{"compound": "amorphous gallium-zinc oxide (2:1 Ga:Zn)", "system": "96 O atoms, quenched, defect-free, sample ID 2", "method": "HSE06 on r2SCAN geometries", "remark": "such values missed their lab check; a learned potential made the glass", "mean size of the quadrupole coupling C_Q of ¹⁷O (over all) [MHz]": 4.92, "mean size of the quadrupole coupling C_Q of ¹⁷O (over the 76 bonded to 3 metals) [MHz]": 5.27, "mean size of the quadrupole coupling C_Q of ¹⁷O (over the 18 bonded to 4 metals) [MHz]": 3.45}
{"compound": "amorphous In-Ga-Zn-O (In:Ga:Zn = 1:1:4)", "system": "defect-free", "method": "HSE06 on r2SCAN geometries", "remark": "such values missed their lab check; a learned potential made the glass", "mean size of the quadrupole coupling C_Q of ¹⁷O (mean over 4 quenched samples) [MHz]": 3.18, "mean size of the quadrupole coupling C_Q of ¹⁷O (lowest of 4 quenched samples) [MHz]": 3.09, "mean size of the quadrupole coupling C_Q of ¹⁷O (highest of 4 quenched samples) [MHz]": 3.24, "scatter (1σ) of the mean size of the quadrupole coupling C_Q of ¹⁷O (over 4 quenched samples) [MHz]": 0.07, "mean size of the quadrupole coupling C_Q of ⁶⁷Zn (mean over 4 quenched samples) [MHz]": 20.3, "mean size of the quadrupole coupling C_Q of ⁶⁷Zn (lowest of 4 quenched samples) [MHz]": 18.8}
{"compound": "amorphous In-Ga-Zn oxide (In:Ga:Zn = 2:2:1)", "system": "98 O atoms, defect-free, quenched sample 4", "method": "r²SCAN", "remark": "such values missed their lab check; a learned potential made the glass", "mean size of the quadrupole coupling C_Q of ¹⁷O (over all) [MHz]": 4.05, "mean size of the quadrupole coupling C_Q of ¹⁷O (over the 61 bonded to 3 metals) [MHz]": 4.80, "mean size of the quadrupole coupling C_Q of ¹⁷O (over the 37 bonded to 4 metals) [MHz]": 2.82}
{"compound": "underdense amorphous InGaZnO4 of density 4.75 g/cm³", "system": "96 O atoms, quenched, defect-free, sample ID 8", "method": "r²SCAN", "remark": "such values missed their lab check; a learned potential made the glass", "mean size of the quadrupole coupling C_Q of ¹⁷O (over all) [MHz]": 4.45, "mean size of the quadrupole coupling C_Q of ¹⁷O (over the 74 bonded to 3 metals) [MHz]": 4.91, "mean size of the quadrupole coupling C_Q of ¹⁷O (over the 22 bonded to 4 metals) [MHz]": 2.91}
{"compound": "amorphous In-Ga-Zn-O (In:Ga:Zn = 5:1:6)", "system": "defect-free", "method": "r²SCAN", "remark": "such values missed their lab check; a learned potential made the glass", "mean size of the quadrupole coupling C_Q of ¹⁷O (mean over 4 quenched samples) [MHz]": 2.90, "mean size of the quadrupole coupling C_Q of ¹⁷O (lowest of 4 quenched samples) [MHz]": 2.65, "mean size of the quadrupole coupling C_Q of ¹⁷O (highest of 4 quenched samples) [MHz]": 3.05, "scatter (1σ) of the mean size of the quadrupole coupling C_Q of ¹⁷O (over 4 quenched samples) [MHz]": 0.18, "mean size of the quadrupole coupling C_Q of ⁶⁷Zn (mean over 4 quenched samples) [MHz]": 20.4, "mean size of the quadrupole coupling C_Q of ⁶⁷Zn (lowest of 4 quenched samples) [MHz]": 20.1}
{"compound": "amorphous gallium-zinc oxide (1:1 Ga:Zn)", "system": "90 O atoms, quenched, defect-free, sample ID 2", "method": "r²SCAN", "remark": "such values missed their lab check; a learned potential made the glass", "mean size of the quadrupole coupling C_Q of ¹⁷O (over all) [MHz]": 4.23, "mean size of the quadrupole coupling C_Q of ¹⁷O (over the 59 bonded to 3 metals) [MHz]": 4.93, "mean size of the quadrupole coupling C_Q of ¹⁷O (over the 31 bonded to 4 metals) [MHz]": 2.90}
{"compound": "amorphous In-Ga-Zn-O (In:Ga:Zn = 3:1:1)", "system": "98 O atoms, quenched, defect-free, sample ID 4", "method": "r²SCAN", "remark": "such values missed their lab check; a learned potential made the glass", "mean size of the quadrupole coupling C_Q of ¹⁷O (over all) [MHz]": 3.34, "mean size of the quadrupole coupling C_Q of ¹⁷O (over the 42 bonded to 3 metals) [MHz]": 4.41, "mean size of the quadrupole coupling C_Q of ¹⁷O (over the 56 bonded to 4 metals) [MHz]": 2.53}
{"compound": "amorphous In-Ga-Zn-O (In:Ga:Zn = 4:2:3)", "system": "96 O atoms, quenched, defect-free, sample ID 5", "method": "HSE06 on r2SCAN geometries", "remark": "such values missed their lab check; a learned potential made the glass", "mean size of the quadrupole coupling C_Q of ¹⁷O (over all) [MHz]": 3.52, "mean size of the quadrupole coupling C_Q of ¹⁷O (over the 42 bonded to 3 metals) [MHz]": 4.79, "mean size of the quadrupole coupling C_Q of ¹⁷O (over the 53 bonded to 4 metals) [MHz]": 2.54}
{"compound": "amorphous In-Ga-Zn oxide (In:Ga:Zn = 10:1:1)", "system": "105 O atoms, defect-free, quenched sample 1", "method": "LAK on r2SCAN geometries", "remark": "such values missed their lab check; a learned potential made the glass", "mean size of the quadrupole coupling C_Q of ¹⁷O (over all) [MHz]": 2.82, "mean size of the quadrupole coupling C_Q of ¹⁷O (over the 38 bonded to 3 metals) [MHz]": 4.15, "mean size of the quadrupole coupling C_Q of ¹⁷O (over the 67 bonded to 4 metals) [MHz]": 2.07}
{"compound": "amorphous In2O3", "system": "108 O atoms, quenched, defect-free, sample ID 3", "method": "r²SCAN", "remark": "such values missed their lab check; a learned potential made the glass", "mean size of the quadrupole coupling C_Q of ¹⁷O (over all) [MHz]": 3.10, "mean size of the quadrupole coupling C_Q of ¹⁷O (over the 40 bonded to 3 metals) [MHz]": 4.33, "mean size of the quadrupole coupling C_Q of ¹⁷O (over the 67 bonded to 4 metals) [MHz]": 2.37}
{"compound": "amorphous In-Ga-Zn-O (In:Ga:Zn = 3:1:2)", "system": "96 O atoms, quenched, defect-free, sample ID 3", "method": "r²SCAN", "remark": "such values missed their lab check; a learned potential made the glass", "mean size of the quadrupole coupling C_Q of ¹⁷O (over all) [MHz]": 3.20, "mean size of the quadrupole coupling C_Q of ¹⁷O (over the 36 bonded to 3 metals) [MHz]": 4.52, "mean size of the quadrupole coupling C_Q of ¹⁷O (over the 60 bonded to 4 metals) [MHz]": 2.41}
{"compound": "amorphous indium-gallium oxide (1:2 In:Ga)", "system": "108 O atoms, quenched, defect-free, sample ID 2", "method": "r²SCAN", "remark": "such values missed their lab check; a learned potential made the glass", "mean size of the quadrupole coupling C_Q of ¹⁷O (over all) [MHz]": 4.48, "mean size of the quadrupole coupling C_Q of ¹⁷O (over the 82 bonded to 3 metals) [MHz]": 5.09, "mean size of the quadrupole coupling C_Q of ¹⁷O (over the 24 bonded to 4 metals) [MHz]": 2.33}
{"compound": "amorphous indium-gallium oxide (3:1 In:Ga)", "system": "108 O atoms, quenched, defect-free, sample ID 3", "method": "HSE06 on r2SCAN geometries", "remark": "such values missed their lab check; a learned potential made the glass", "mean size of the quadrupole coupling C_Q of ¹⁷O (over all) [MHz]": 3.68, "mean size of the quadrupole coupling C_Q of ¹⁷O (over the 52 bonded to 3 metals) [MHz]": 4.84, "mean size of the quadrupole coupling C_Q of ¹⁷O (over the 56 bonded to 4 metals) [MHz]": 2.60}
{"compound": "amorphous In-Ga-Zn-O (In:Ga:Zn = 1:1:2)", "system": "90 O atoms, quenched, defect-free, sample ID 5", "method": "LAK on r2SCAN geometries", "remark": "such values missed their lab check; a learned potential made the glass", "mean size of the quadrupole coupling C_Q of ¹⁷O (over all) [MHz]": 3.42, "mean size of the quadrupole coupling C_Q of ¹⁷O (over the 42 bonded to 3 metals) [MHz]": 4.48, "mean size of the quadrupole coupling C_Q of ¹⁷O (over the 48 bonded to 4 metals) [MHz]": 2.49}
{"compound": "amorphous indium-zinc oxide (2:1 In:Zn)", "system": "96 O atoms, quenched, defect-free, sample ID 2", "method": "LAK on r2SCAN geometries", "remark": "such values missed their lab check; a learned potential made the glass", "mean size of the quadrupole coupling C_Q of ¹⁷O (over all) [MHz]": 2.49, "mean size of the quadrupole coupling C_Q of ¹⁷O (over the 20 bonded to 3 metals) [MHz]": 3.87, "mean size of the quadrupole coupling C_Q of ¹⁷O (over the 75 bonded to 4 metals) [MHz]": 2.12}
{"compound": "amorphous In-Ga-Zn oxide (In:Ga:Zn = 1:3:6)", "system": "84 O atoms, defect-free, quenched sample 1", "method": "LAK on r2SCAN geometries", "remark": "such values missed their lab check; a learned potential made the glass", "mean size of the quadrupole coupling C_Q of ¹⁷O (over all) [MHz]": 3.41, "mean size of the quadrupole coupling C_Q of ¹⁷O (over the 34 bonded to 3 metals) [MHz]": 4.52, "mean size of the quadrupole coupling C_Q of ¹⁷O (over the 49 bonded to 4 metals) [MHz]": 2.61}
{"compound": "amorphous indium-zinc oxide (1:3 In:Zn)", "system": "81 O atoms, quenched, defect-free, sample ID 3", "method": "LAK on r2SCAN geometries", "remark": "such values missed their lab check; a learned potential made the glass", "mean size of the quadrupole coupling C_Q of ¹⁷O (over all) [MHz]": 2.21, "mean size of the quadrupole coupling C_Q of ¹⁷O (over the 4 bonded to 3 metals) [MHz]": 3.38, "mean size of the quadrupole coupling C_Q of ¹⁷O (over the 74 bonded to 4 metals) [MHz]": 2.14, "mean size of the quadrupole coupling C_Q of ¹⁷O (over the 3 bonded to 5 metals) [MHz]": 2.26}